{"compound": "SiH2SiH2 adsorbed on the (131) surface of C54-phase TiSi2 with mixed Si/Ti termination (lattice parameters a < b < c)", "method": "RPBE//rev-vdW-DF2", "remark": "the same calculation in rev-vdW-DF2 missed its lab check; some starts fell apart, so it may be short-lived", "formation energy (against SiH4(g) and H2(g)) [eV]": -0.79}
{"compound": "gas-phase dissociative ionization e⁻ + TaF5(PMe3) → TaF5⁺ + PMe3 + 2 e⁻", "method": "r2SCAN-D4//ωB97X-D3(BJ)", "remark": "not checked against measurements", "thermochemical threshold energy at 0 K [eV]": 14.58}
{"compound": "the reaction HCl* → Cl* + H* on Mo(110) precovered with 8.9 Cl per nm²", "system": "1.12 nm² cell", "method": "rev-vdW-DF2", "remark": "this method missed its lab check on clean surfaces' barriers; the layer rearranges into a higher form than its reference, and a lower one may exist; the barrier may be too high, as the path starts above the reactants' lowest state", "reverse activation barrier from the separately adsorbed products [eV]": 1.39}
{"compound": "gas-phase dissociative electron attachment e⁻ + Mo(NtBu)2 → Mo(NtBu)⁻ + NtBu", "method": "r2SCAN-D4//ωB97X-D3(BJ)", "remark": "not checked against measurements; a ground state's spin is unsure", "thermochemical threshold energy at 0 K [eV]": 4.03}
{"compound": "Zn in place of one Pt atom 1.0 Å below the Si-terminated PtSi(011) surface", "system": "axes b < a < c, Zn relaxes off the site", "method": "rev-vdW-DF2", "height of Zn above the clean surface's top atoms [Å]": -0.05, "displacement of Zn from the lattice site [Å]": 1.08, "distance from Zn to the nearest Si [Å]": 2.52, "distance from Zn to the nearest Pt [Å]": 2.69, "Bader charge of Zn [e]": 0.36, "largest displacement of a host atom [Å]": 0.40}
{"compound": "bare GaAs(001)-c(4×4) (β structure)", "system": "reaction AsH3(g) → AsH2* + H* (dissociative adsorption) at the two atoms of one dimer (bare As and bare As), at the center dimer of a dimer block, 1.28 nm² supercell", "method": "rev-vdW-DF2//r2SCAN+rVV10", "remark": "r2SCAN+rVV10 missed its lab check on barriers", "activation barrier (from the adsorbed state) [eV]": 1.54, "transition-state energy (relative to the separated reactants) [eV]": 1.30, "overall barrier (largest rise from any state to a later one) [eV]": 1.54}
{"compound": "gas-phase dissociative electron attachment e⁻ + TeH(OMe) → TeH + OCH3⁻", "method": "CCSD(T)//ωB97X-D3(BJ)", "remark": "not checked against measurements", "thermochemical threshold energy at 0 K [eV]": 0.53}
{"compound": "amorphous ternary oxide containing gallium and zinc in a mole ratio of 1 to 2", "system": "Zn atom (neighbours O at 1.96, 1.96, 2.06 and 2.07 Å; nearest metal Zn at 2.88 Å; 4.1 Å from the defect) at an O vacancy (charge +1; the missing O was bonded to 1 Ga and 3 Zn; nearest metals Ga at 1.9 Å, Zn at 2.2 Å, Zn at 2.3 Å, Zn at 2.5 Å and Zn at 3.5 Å)", "method": "r2SCAN", "remark": "a learned potential made the glass; it may ionize in a larger cell; this form is never the stable one in HSE06", "net s spin on the atom (in its PAW sphere) [electrons]": 0.003, "net p spin on the atom (in its PAW sphere) [electrons]": 0.002, "net d spin on the atom (in its PAW sphere) [electrons]": 0.001}
{"compound": "Si(100)-(2×1):Cl with one Cl per dimer Si atom", "system": "recoil ejection of SiCl from the surface, SiCl group with 3 Si–Si bonds to the solid and its Si at 1.94 Å below the outermost atom, launched as a whole with 9.525 eV along the outward normal, 1.18 nm² surface cell, T = 0 K, single trajectory", "method": "r2SCAN molecular dynamics", "force pulling the SiCl back (at 9.72 fs) [eV/Å]": 3.43, "force pulling the SiCl back (at 20.2 fs) [eV/Å]": 4.71, "force pulling the SiCl back (at 33.86 fs) [eV/Å]": 3.84, "force pulling the SiCl back (at 50.64 fs) [eV/Å]": 1.79, "force pulling the SiCl back (at 69.3 fs) [eV/Å]": 1.45, "force pulling the SiCl back (at 91.64 fs) [eV/Å]": 1.03}
{"compound": "wurtzite GaN with Mg on 8.33% of the cation sites and O on 8.33% of the anion sites", "system": "zero stress, one Ga44Mg4N44O4 SQS supercell, coherent switching path through the planar layered-hexagonal structure", "method": "PBEsol", "remark": "the same calculation in r2SCAN+rVV10 missed its lab check; real films switch at far lower fields", "intrinsic coercive field from the path's steepest slope (forward) [MV/cm]": 37.1, "intrinsic coercive field from the path's steepest slope (backward) [MV/cm]": 36.9}
{"compound": "the aqueous cleavage of the Si-N bond of Si(NHSiH3)F2-NHSiH3 (a cluster model of silicon nitride) by F⁻", "system": "3 further explicit waters, etchant at 1 mol/L, associative path", "method": "DLPNO-CCSD(T)/CBS//B3LYP-D4 plus ωB97M-V/SMD solvation", "remark": "this method missed its lab check", "Gibbs energy of the third intermediate relative to the separated reactants (adduct, 25 °C) [kJ/mol]": 12.4, "Gibbs energy of the fourth transition state relative to the separated reactants (Si-N breaks, 25 °C) [kJ/mol]": 15.7, "Gibbs energy of the product complex relative to the separated reactants (25 °C) [kJ/mol]": -29.6}
{"compound": "AsH3(ads) on clean Rh(111)", "system": "coverage 1.01 per nm², reacted: split into As (on Rh) and 3 × H (on Rh), 3 As-H bonds opened", "method": "vdW-DF2", "remark": "the same calculation in r2SCAN+rVV10 missed its lab check; other products may be lower", "reactive adsorption energy from the gas (negative if exothermic) [eV]": -2.80}